Calculated properties

4-layer stack of H-MoTe2 in AbA BcB CaC AbA stacking, sites lettered from the bottom, anions in capitals, in an applied vertical field D/ε0, positive upward, atoms held fixed; rev-vdW-DF2 (remark: not checked against measurements); out-of-plane electronic polarizability per area over ε0 (slope of the potential step against the field): 25.60 Å
180°-twisted HfS$_{2}$ bilayer with AbC AcB stacking, sites lettered from the bottom, anions in capitals, in an applied vertical field D/ε0, positive upward, atoms held fixed; rev-vdW-DF2 (remark: not checked against measurements); out-of-plane electronic polarizability per area over ε0 (slope of the potential step against the field): 9.53 Å
2L α-In$_{2}$Se$_{3}$ (AbBcA/BaCcB, tetrahedral sides outward), sites lettered from the bottom, anions in capitals, in an applied vertical field D/ε0, positive upward, atoms held fixed; rev-vdW-DF2 (remark: not checked against measurements); out-of-plane electronic polarizability per area over ε0 (slope of the potential step against the field): 17.48 Å
α-In$_{2}$Se$_{3}$-type In$_{2}$S$_{3}$ bilayer with AbBcA BaCcB stacking and the fourfold-coordinated cations of both layers away from the interface, sites lettered from the bottom, anions in capitals, in an applied vertical field D/ε0, positive upward, atoms held fixed; HSE06 on r2SCAN+rVV10 geometries (remark: not checked against measurements); out-of-plane electronic polarizability per area over ε0 (slope of the potential step against the field): 15.27 Å